Simulation summary

rSCAN gives a sheet of SnS2 an electron affinity χ of 5.21 eV.

HSE06 predicts that the (001) face of cubic calcium hexafluorozirconate (4.3 Å film) has a computed bandgap energy of 8.14 eV.

r2SCAN predicts that a neutral vacant Sc site (VSc) in rhombohedral ScAgTe2 (R3m) (28-atom cell, from the pure elements) has a defect formation energy of 5.14 eV.

SCAN gives Ti6Pb2O (P-3m1) (remark: doubtful: it includes the strain energy of another functional's geometry) a formation energy per atom of -0.82 eV per atom.

PBEsol predicts that the (010) face of orthorhombic PtAg (Pmmn) (4.7 Å film) has a DOS within ~0.2 eV of EF of 0.709 states/eV per atom.

r2SCAN predicts that the (11-20) face of rhombohedral VMoMnFeAl (R3m) (4.1 Å film) has a work function of 4.67 eV.

PET-MAD-S 1.6 (machine-learned potential) predicts that the (001) face of monoclinic Ca2Pd6Ga (C2/m) (17.6 Å film) has a surface energy σ of 1.09 J m⁻².

MACE-MPA-0+D3(BJ) (machine-learned potential) predicts that Li4Nb4SO7 (Cm) has a speed of sound (shear waves, polycrystal) of 3.799 km s⁻¹ and a Debye temperature (elastic) of 574.9 K.

PBEsol predicts that orthorhombic Ir8Mg5CdSi2 (Amm2) has a formation energy per atom of -0.36 eV per atom.

SevenNet-0 (machine-learned potential) gives tetragonal Co2NiAl5 (I4mm) (remark: without LO-TO splitting) a highest-frequency Γ mode without LO–TO splitting of 342 cm⁻¹.

r2SCAN gives orthorhombic BiSb3Te6 (Imm2) a formation energy per atom of 0.02 eV per atom.

r2SCAN gives rhombohedral Cu3NiTe3Se (R3m) a formation energy per atom of -0.10 eV per atom.